Calculated properties

[DFT-r2SCAN] cubic Y2O3 (Ia-3), Al on Y's site next to interstitial O, charge -2, C1 symmetry, local vibrational mode: the 5th highest of 5 (remark: may lie within the host's longitudinal optical band): KE(defect O)/KE(mode) = 0.24, fractional contribution to the mode kinetic energy from the greater contributor of 2 oxygen atoms 2.55 Å from the defect's oxygen = 0.13, fractional contribution to the kinetic energy of the mode from one oxygen atom located 2.62 Å from the defect oxygen = 0.12, kinetic energy distribution (KED) fraction of the mode for O at 2.55 Å from the defect O (lower-share atom of 2) = 0.10, modal KE fraction (O neighbour, 1.83 Å from defect Al) = 0.09, angle between ⟨110⟩ and the displacement of the defect O atom = 12 degrees
[r2SCAN on HSE06 geometries] aluminum nitride (AlN), complex formed by boron replacing aluminum and boron replacing aluminum, charge -1, spin 1/2, about C1 symmetry, nucleus: Al with 4 N at 1.90 to 1.96 Å, 3.06 Å from the atom with the most spin (remark: this charge is never the stable one; the isotropic part lacks core polarization): ²⁷Al isotropic hyperfine coupling constant = 32.1 MHz, axial part b of the aluminum-27 hyperfine interaction (A∥ = A_iso + 2b) = 1.83 MHz
[DFT-HSE06] clausthalite (PbSe), potassium interstitial (remark: the guest may have taken a host atom's site): shortest K–Se bond length, q = +1 = 3.06 angstrom
[r2SCAN+rVV10] polar orthorhombic (Pca21) ZrO2 with Tb on 6.25% of the cation sites and compensating vacancies on 1.56% of the O sites, stress-free, one quasi-random Zr30Tb2O63 cell, uniform polarization reversal with the polar and spacer layers swapping roles: mean anion–cation relative displacement = 0.526 angstrom, mean effective charge of an anion over its switching displacement = -1.98 e
[DFT-r2SCAN] indium arsenide (InAs), hydrogen replacing arsenic, charge-neutral defect, H relaxed from the lattice site to an interstitial-like position next to a vacancy: distance of the hydrogen atom from its nominal lattice position = 1.38 angstrom
[DFT-HSE06] a-Ga-Zn-O (cation ratio Ga:Zn = 1:2), O vacancy (charge +1; the missing O was bonded to 1 Ga and 3 Zn; nearest metals Ga at 1.7 Å, Zn at 1.8 Å, Zn at 2.6 Å, Zn at 2.6 Å and Zn at 3.5 Å) (remark: not checked against measurements; a learned potential made the glass): energy relative to the average of the two neighboring charge states (positive if this form is never stable) = 0.81 eV
[HSE06//r2SCAN+rVV10] initially bare Si(100), with buckled dimers (p(2×2)), after adsorbing 6.8 S per nm², removal of one surface atom as SiS(g), 1.18 nm² cell (remark: not checked against measurements; a rebuilt layer, which a real surface needn't reach; an upper bound): ΔE_removal at the most favorable site found, with any ligands drawn from the surface = 3.99 eV
[HSE06-D3(BJ)//r2SCAN+rVV10] pristine (1-102) facet of α-Al2O3, etch step Cl2(g) → Cl (on 1 Al) + Cl (on 1 O) (Cl2 breaking its Cl-Cl bond), 1.22 nm² surface cell: computed initial thin-slab band gap including surface states = 5.74 eV, highest occupied orbital energy of the initial slab on the absolute vacuum scale = -7.38 eV, slab LUMO energy vs. vacuum before the reaction step = -1.64 eV, computed electronic gap of the thin slab model at the TS geometry, counting surface states = 3.41 eV, computed post-reaction thin-slab bandgap (products adsorbed, surface states included) = 3.88 eV
[PBEsol on rescaled r2SCAN geometries] hafnium nitride (HfN) (Fm-3m, no. 225), freestanding NW (wire axis ∥ [110], D = 1.28 nm), 36 atoms per unit cell, composition Hf18N18, T = 300 K, transport along the wire axis (remark: not checked against measurements; another spin state competes): Sharvin conductance = 7.45 G₀, Sharvin conductance per unit area = 0.451 ×10¹⁵ S/m², specific ballistic conductance (G/A) divided by its bulk value = 0.385, relative conductivity σ/σ_bulk (constant-τ approximation, same τ for both) = 0.114, relative contribution of the majority spin channel to the total ballistic conductance = 60 %
[PBE0-D3(BJ)/SMD//B3LYP-D4] the aqueous cleavage of the Si-Ge bond of SiF3-Ge(SiH3)3 (a cluster model of SiGe) by HF, 3 further explicit waters, etchant at 1 mol/L, associative path (remark: this method missed its lab check; B3LYP-D4 and ωB97M-V disagree, so the saddle may be misplaced; ωB97M-V's barriers for Ge and SiGe are far above those from measured etch rates): overall free-energy barrier ΔG‡ (25 °C, largest climb from the reactants or any earlier minimum) = 65.7 kJ mol⁻¹, log₁₀(k_TST/s⁻¹) per bond (25 °C, [etchant] = 1 M) = 1.3
[r2SCAN ΔSCF on r2SCAN+rVV10 geometries] NH2- and NH-covered beta-phase Si3N4(10-10) (4.5 and 4.5 per nm², respectively), Br atom (no bond to the surface; accepting 3 H bonds from N) of reacted HBr (split into Br (with no bond to the surface) and H (on N)), adsorbate coverage of 0.76 per nm² (remark: not checked against measurements; other products may be lower): Br 3d5/2 binding energy minus that of Br bonded to H in gaseous HBr = -5.44 eV, Br 3d5/2 binding-energy shift excluding final-state relaxation, relative to Br bound to H in gaseous HBr = -3.30 eV, final-state contribution to the Br 3d5/2 core-level shift relative to Br bonded to H in gas-phase HBr = -2.14 eV
[HISS] complex of one nitrogen vacancy and 2 hydrogen atoms near the interface of Si3N4 on Si(001), depth in a-Si3N4 = 2.1 Å, relative to interface 1 (remark: one site in one model; includes a wider rearrangement of the stack; the defect moves or rebonds away from this site; not checked against measurements): energy required to remove 2 H as free atoms, with the charge staying at -1 = 7.96 eV
[DFT-r2SCAN] polar Pca2₁ HfO2 with cation-site fractions of 3.12% Ca and 3.12% Mo, stress-free, Hf30CaMoO64 SQS supercell, one configuration: average clamped static dielectric constant = 23.2, long-axis (a) static dielectric constant, strain-clamped = 20.3, constant-strain static dielectric constant, b-axis component = 25.0, εcc(0) at fixed strain, c being the polar axis = 24.3
[r2SCAN on HSE06 geometries] wurtzite GaN (P63mc), interstitial Ru, charge +1, spin 1/2, about Cs symmetry, nucleus: Ga with 4 N at 1.83 to 2.08 Å and 1 Ru at 2.28 Å, 2.28 Å from the atom with the most spin (remark: this charge is never the stable one): nuclear quadrupole coupling constant (NQCC) of gallium-69 = -69.5 MHz, spin density integrated over the atom's Voronoi cell = -0.003 electrons
[r2SCAN+rVV10 + harmonic transition-state theory on rescaled r2SCAN geometries and vibrations] Cu (Fm-3m, no. 225), bromine hopping between interstitial positions, via a kick-out step in which Br replaces a lattice Cu atom (remark: not checked against measurements; the small cell strains the interstitial, raising its energy; the small cell strains the saddle, raising its energy; one saddle of the network is mostly a move of host atoms, with an assumed prefactor; one hop wasn't confirmed by a DFT saddle, so a barrier may be higher; most of the impurity would be trapped at vacancies, so a measured diffusivity would be lower): log10 of the diffusion coefficient in m²/s at 100 °C = -11.7, log10 of the diffusion coefficient in m²/s at 400 °C = -9.9, log10 of the diffusion coefficient in m²/s at 800 °C = -9.1, diffusion activation energy Q (from the slope of the Arrhenius plot at 400 °C) = 0.29 eV, log₁₀ of the diffusivity prefactor in m²/s at 400 °C = -7.7
[ωB97M-V/SMD//B3LYP-D4] second intermediate in the aqueous cleavage of the Si-N bond of Si(NHSiH3)2(NH2)-NH2 (a cluster model of silicon nitride) by two HF, 3 further explicit waters, etchant at 1 mol/L, its parts already together, associative path; at this point: adduct: WBI(Si–N_leaving) = 0.47, central Si atomic charge (IAO) = 1.78 e, leaving N atom charge (IAO) = -0.79 e, WBI of the newly formed Si–F bond = 0.46
[r2SCAN+rVV10] adsorbed Sb cluster of size n = 2 on Ag(111), most stable structure located, not reacted with the substrate (remark: this method missed its lab check): average adatom–adatom binding energy per atom of the cluster, isolated-adatom reference (positive = attractive) = 0.24 eV, ΔE for detaching one adatom to infinite separation on the surface = 0.47 eV, average energy per atom needed to remove all atoms of the cluster from the surface to vacuum as free atoms = 2.93 eV
[ωB97M-V//ωB97X-D3(BJ)] gas-phase dissociation Hf(NMe2)3(OAc)⁻ → Hf(NMe2)2(OAc)⁻ + NMe2 (remark: not checked against measurements; the ion is at best metastable): energy change on dissociation at 0 K = 3.66 eV
[ωB97X-D3(BJ)] product complex of the gas-phase ligand exchange Sn(N(CH3)2)4 + AlCl3 → Sn(N(CH3)2)3Cl + Al(N(CH3)2)Cl2, calculated as a singlet: tin–nitrogen distance for the bond that the reaction cleaves = 2.33 angstrom, MBO of the Sn–N bond that breaks in the reaction = 0.44, aluminum–chlorine distance for the bond that the reaction cleaves = 4.89 angstrom, MBO of the Al–Cl bond that breaks in the reaction = 0.00, distance between the Sn and Cl atoms that become bonded in the reaction = 2.43 angstrom, Mayer bond order of the Sn–Cl bond formed in the reaction = 0.93
[LAK on r2SCAN geometries] a-In-Zn-O (cation ratio In:Zn = 5:1), In atom (bonded to 5 O; to 6 O without the defect; 2.98 Å from the defect) at interstitial H (charge -1; as a hydroxyl; nearest metals In at 2.6 Å, In at 3.0 Å, In at 3.0 Å, In at 3.3 Å and In at 3.3 Å) (remark: such values missed their lab check, which had only other elements; a learned potential made the glass; the structure isn't a minimum in HSE06; it may ionize in a larger cell; metals trap two of the electrons, and in HSE06 such forms are almost never as stable as charge +1; includes a lasting rearrangement of the glass): C_Q (e²qQ/h) of ¹¹⁵In = -308 MHz
[r2SCAN on r2SCAN+rVV10 geometries] OH-terminated m-HfO2(001) (7.6 bridging OH nm⁻²), surface O atom (bonded to 2 Hf; 0.8 Å below the adsorbate-free surface's top heavy atom) beside reacted hexafluorobutadiene (turned into C4HF6 (with H from the slab, on Hf and O)), adsorbate coverage of 0.95 per nm² (remark: other products may be lower): Bader atomic charge q(O) in the electronic ground state = -1.26 e, Q_Bader of O (final state, incl. core-hole charge) = -0.76 e
[PBEsol on r2SCAN geometries] Mo atom inserted into amorphous Al2SiO5, ground-state site in each structural model, averaged over models (remark: not checked against measurements; a learned potential made the glass): (3+/2+) level relative to the valence band maximum = 1.41 eV
[optB88-vdW//rev-vdW-DF2] SiH3SiH2 on Si-terminated tetragonal WSi2(112) with 12.9 preadsorbed O atoms per nm², surface cell area 1.24 nm² (remark: the same calculation in rev-vdW-DF2 missed its lab check on clean surfaces; the surface itself rearranges; may include a further rebuilding of the surface): E_f (vs. SiH4(g), H2(g)) = -0.43 eV, change in adsorption energy relative to the clean surface (positive = weaker binding) = 0.55 eV
[HSE06 on r2SCAN+rVV10 geometries] polar orthorhombic (Pca21) Hf0.5Zr0.5O2 with Eu on 12.5% of the cation sites and compensating vacancies on 3.12% of the O sites, stress-free, one quasi-random Hf14Zr14Eu4O62 cell, lowest unconstrained path found for polarization reversal in 32 formula units (remark: not checked against measurements): polarization reversal barrier = 67.8 meV per formula unit
[rev-vdW-DF2//r2SCAN+rVV10] α-AlF3(01-12) at its sixfold-coordinated site, reaction Al(en)* + 3 F* → Al vacancy + AlF3(en)(g) (en = ethylenediamine) at a top Al atom (originally bonded to 6 F), 1.92 nm² surface cell (remark: not checked against measurements): etch product desorption energy = 6.50 eV
[r2SCAN+rVV10] Pca21-phase ZrO2 with magnesium on 3.12% of its cation sites, 1.56% of its O sites vacant to compensate and a further 1.56% vacant without compensation, zero stress, one Zr31MgO62 SQS supercell, coherent switching, oxygen moving across the cation planes, Pbcm pathway (remark: not checked against measurements): polarization reversal barrier = 121.9 meV per formula unit, energy of the switched state referenced to the as-built state, dopants staying on the same sites = 9.3 meV per formula unit, ferroelectric polarization Ps along c, half of the total reversal 2P_s = 65.5 μC/cm²
[DFT-PBEsol] HfO2, antipolar o-phase (Pbca), Sr on 3.12% of cation sites, 1.56% of O sites vacant for charge compensation and another 3.12% of O sites vacant without compensation, stress-free, Hf31SrO61 SQS supercell, one configuration (remark: not checked against measurements): shortest axis of the pseudocubic unit cell = 4.999 angstrom, pseudocubic lattice parameter bpc, with apc ≤ bpc ≤ cpc = 5.056 angstrom, longest edge of the pseudocubic cell = 5.231 angstrom
[optB88-vdW//rev-vdW-DF2] reaction Si3H8* → SiH3SiH2SiH2* + H* on Si-terminated MnP-type RhSi(011) (axes b < a < c) precovered with 4.4 CH2CHCH2 per nm², surface cell area 1.58 nm² (remark: the same calculation in rev-vdW-DF2 missed its lab check on clean surfaces' barriers; the layer rearranges into a higher form than its reference, and a lower one may exist): energy barrier for the surface reaction from the adsorbed initial state = 1.81 eV, Ea,app (from the gas-phase reactant) = 1.20 eV
[LC-ωPBE-D3(BJ)/SMD//B3LYP-D4] NH4⁺-assisted cleavage by F⁻ of the Si–Ge bond in a Si(GeH3)2(OH)-GeH3 cluster representing SiGe in water, explicit solvation by 3 extra waters, 1 molar etchant in preassociated form, associative channel (remark: this method missed its lab check; the vibrations don't confirm a saddle): first transition-state free energy referenced to the reactants at infinite separation (silicon–fluorine bond formation, 25 °C) = 45.0 kJ mol⁻¹
[harmonic transition-state theory on RPBE//rev-vdW-DF2] SiBrI3(ads) → SiI3(ads) + Br(ads) on hexagonal MoSi2(10-11) (Si termination) (remark: the reactant is unbound in this method, so this means little): lg(k_fwd/s⁻¹) at 200 °C = 4.0, lg(k_fwd/s⁻¹) at 300 °C = 5.5, lg(k_fwd/s⁻¹) at 400 °C = 6.6
[r2SCAN+rVV10//rev-vdW-DF2] CH3OH adsorbate on the Al/Ru-terminated RuAl(110) facet (remark: the same calculation in rev-vdW-DF2 missed its lab check; the slab's lower magnetic state isn't used): chemisorption or physisorption energy (negative if bound) = -0.82 eV, reaction energy to form it from the gases CH4, H2O and H2 = 0.46 eV
[HSE06 on r2SCAN geometries] a-Ga-Zn-O (cation ratio Ga:Zn = 1:5), Zn atom (bonded to 4 O; 3.83 Å from the defect) at an O vacancy (charge +2; the missing O was bonded to 4 Zn; nearest metals Zn at 2.3 Å, Zn at 2.4 Å, Zn at 2.6 Å, Zn at 3.3 Å and Zn at 3.4 Å) (remark: such values missed their lab check; a learned potential made the glass): ⁶⁷Zn quadrupolar coupling constant C_Q = -17.2 MHz